First-principles data

At the RPBE-D3//r²SCAN+rVV10 level, Mo(CO)6 on fluorinated bixbyite Y2O3(111) (3.1 bridging F/nm²) (intact molecule, surface coverage 0.52 nm^-2) (remark: not checked against measurements; a bond of the surface opens) shows an adsorption energy (negative if bound) of -0.37 eV.

According to RPBE//r²SCAN+rVV10, the reaction Si-H* + CoCp(CO)2 → Si-Co(CO)2* + CpH (ligand exchange on a hydrogen-ended surface) on Si(100)-(2×1), with one H on each dimer atom (1.18 nm² cell) (remark: not checked against measurements; the saddle covers only part of the step) has an activation barrier (from the adsorbed state) of 1.63 eV, a transition-state energy (relative to the separated reactants) of 1.97 eV, a reverse barrier (from the adsorbed products) of 1.49 eV and an overall barrier (largest rise from any state to a later one, desorption included) of 1.97 eV.